Simulation summary

Cd₂MgSe₃ [Imm2, no. 44] by DFT-HSE06 -> electronic permittivity 5.34, refractive index 2.31, birefringence 0.010, reflectance below the gap 0.157, electronic polarisability 23.3 Å³ per formula unit
La₂S₂Te [P3̄m1, no. 164] by DFT-HSE06 -> electronic permittivity 6.42, refractive index 2.53, birefringence 0.010, reflectance below the gap 0.189, electronic polarisability 23.1 Å³ per formula unit
BaDyFe₄O₇ [P1, no. 1] by r2SCAN+U and HSE06 -> electronic permittivity 4.39, ionic permittivity 14.5, refractive index 2.09, birefringence 0.129, reflectance below the gap 0.125, electronic polarisability 22.8 Å³ per formula unit
Cd₂MgSe₄Zn [I4̄, no. 82] by DFT-HSE06 -> electronic permittivity 5.51, refractive index 2.35, birefringence 0.015, reflectance below the gap 0.162, electronic polarisability 30.0 Å³ per formula unit
As₄BeMgSi₂ [I4̄, no. 82] by DFT-r2SCAN -> electronic permittivity 9.40, ionic permittivity 1.65, refractive index 3.07, birefringence 0.068, reflectance below the gap 0.258, electronic polarisability 29.8 Å³ per formula unit
NaO₅TeV [P2₁/c, no. 14] by DFT-r2SCAN -> electronic permittivity 3.89, ionic permittivity 8.73, refractive index 1.97, birefringence 0.204, reflectance below the gap 0.107, electronic polarisability 13.0 Å³ per formula unit
MgNbO₆Ta [P2₁2₁2, no. 18] by DFT-r2SCAN -> electronic permittivity 4.37, ionic permittivity 15.3, refractive index 2.09, birefringence 0.184, reflectance below the gap 0.125, electronic polarisability 12.9 Å³ per formula unit
NbO₄Sn [Cm, no. 8] by DFT-r2SCAN -> electronic permittivity 5.77, ionic permittivity 39.3, refractive index 2.40, birefringence 0.060, reflectance below the gap 0.170, electronic polarisability 11.6 Å³ per formula unit
MnO₃Si [Pbcn, no. 60] by r2SCAN+U and HSE06 -> electronic permittivity 2.99, ionic permittivity 5.79, refractive index 1.73, birefringence 0.006, reflectance below the gap 0.071, electronic polarisability 5.55 Å³ per formula unit [lab value: MnO3Si (rhodonite, P-1): refractive index 1.73 (at 589 nm, single value for birefringent mineral), size of the birefringence 0.01]
CuLiO₂ [C2/m, no. 12] by DFT-HSE06 -> electronic permittivity 5.49, refractive index 2.34, birefringence 1.291, reflectance below the gap 0.161, electronic polarisability 5.32 Å³ per formula unit
CoAuO2 [R-3m] by r2SCAN+U -> electronic permittivity 12.7, ionic permittivity 1.71, refractive index 3.57, birefringence 0.628, reflectance below the gap 0.316, electronic polarisability 8.36 Å³ per formula unit
epidote (Al₂Ca₂FeHO₁₃Si₃) by DFT-HSE06 -> electronic permittivity 3.06, refractive index 1.75, birefringence 0.032, reflectance below the gap 0.074, electronic polarisability 22.4 Å³ per formula unit [lab value: refractive index 1.768 (epidote, at 589 nm, middle principal value), size of the birefringence 0.045 (epidote)]
In₂O₅P [P1̄, no. 2] by DFT-HSE06 -> electronic permittivity 3.80, refractive index 1.95, birefringence 0.210, reflectance below the gap 0.104, electronic polarisability 11.6 Å³ per formula unit
O₄RhV [Cmcm, no. 63] by DFT-r2SCAN -> electronic permittivity 7.03, ionic permittivity 2.65, refractive index 2.65, birefringence 0.156, reflectance below the gap 0.204, electronic polarisability 11.5 Å³ per formula unit
Ag₂CdGeO₄ [I4̄, no. 82] by DFT-HSE06 -> electronic permittivity 4.38, refractive index 2.09, birefringence 0.053, reflectance below the gap 0.125, electronic polarisability 14.1 Å³ per formula unit
NiO₈S₂Sr [R3̄, no. 148] by DFT-HSE06 -> electronic permittivity 2.82, refractive index 1.68, birefringence 0.023, reflectance below the gap 0.064, electronic polarisability 12.6 Å³ per formula unit